Simulation summary

At the HSE06 ΔSCF on r²SCAN+rVV10 geometries level, a surface Ge atom (bonded to 3 Ge, and to Cl of the adsorbate; 0.6 Å below the adsorbate-free surface's top heavy atom) beside intact adsorbed ZrCl4 on bare Ge(100), with buckled dimers (p(2×2)) (coverage 0.78 per nm²) (remark: its lab check passed, but had no case like this; a 3p hole stands in for the 3d one) shows a Ge 3d5/2 core ionization energy (relative to the vacuum level of the surface with no adsorbate, calibrated using one experimental peak) of 34.35 eV and a germanium 3d5/2 core-electron binding energy shift (ΔCEBE) from the same level in the substrate of 0.53 eV.
According to PBEsol ΔSCF on r²SCAN+rVV10 geometries, a surface Ge atom (bonded to 2 H and 2 Si; 0.1 Å above the adsorbate-free surface's top heavy atom) beside intact adsorbed NH on Si$_{0.5}$Ge$_{0.5}$(100)-(2×1) slab whose dimer atoms each carry one H (coverage 0.82 per nm²) (remark: one random arrangement of the alloy; a 3p hole stands in for the 3d one; at best metastable, as a reacted form is lower; a bond of the surface opens) has a Ge 3d5/2 core ionization energy (relative to the vacuum level of the surface with no adsorbate, calibrated using one experimental peak) of 34.08 eV and a germanium 3d5/2 core-electron binding energy shift (ΔCEBE) from the same level in the substrate of 0.39 eV.